DFT results

adsorbed Cl atom on Si-terminated tetragonal WSi2(112) in the presence of preadsorbed F (16.9 atoms nm⁻²), A = 1.24 nm² by rev-vdW-DF2 (remark: the surface itself rearranges; the layer rearranges into a higher form than its reference, and a lower one may exist; the layer has a lower arrangement that the search missed; may include a further rebuilding of the surface) => shortest bond from adsorbate Cl to surface Si 2.04 Å
atomic Cl adsorbed on Si-terminated NbSi2(10-12) precovered with 5.2 Cl per nm², A = 1.53 nm² by rev-vdW-DF2 => shortest bond from adsorbate Cl to surface Si 2.11 Å
atomic chlorine adsorbed on the Si-terminated (10-12) surface of TaSi2 with 7.9 preadsorbed bromine atoms per nm², A = 1.53 nm² by rev-vdW-DF2 (remark: the surface itself rearranges; the layer rearranges into a lower form than its reference; may include a further rebuilding of the surface) => shortest bond from adsorbate Cl to surface Si 2.17 Å, shortest bond from adsorbate Cl to surface Ta 2.64 Å
atomic Cl adsorbed on Si-terminated Mo3Si(110) precovered with 14.8 Si per nm², 1.35 nm² cell by rev-vdW-DF2 (remark: the surface itself rearranges; the layer rearranges into a higher form than its reference, and a lower one may exist; the layer has a lower arrangement that the search missed) => shortest bond from adsorbate Cl to surface Si 2.09 Å